Simulation summary

BiGaPd₂Ti₂ (I-42d, #122); PET-OMat-S (machine-learned potential); shear modulus (Hill average) 44.56 GPa; Young's modulus (Hill average) 117.7 GPa; elastic constant C11 157.6 GPa; elastic constant C12 88.01 GPa; elastic constant C13 85.70 GPa; elastic constant C33 153.9 GPa
W₂NbS₄Te₂ (Cm, #8), freestanding sheet, layer count 1; rev-vdW-DF2 (remark: doubtful: it includes the strain energy of another functional's geometry); energy of formation -0.66 eV per atom
ordered Hf₁.₅Zr₆.₅WP₉ (P1, #1), mid pair; HSE06; density of states within about 0.4 eV of the Fermi level 0.378 states/eV per atom
CaRuCoSi2 (I-4m2), Ni substituting for Co, 1 in 5; r2SCAN+rVV10; density of states within about 0.4 eV of the Fermi level 0.450 states/eV per atom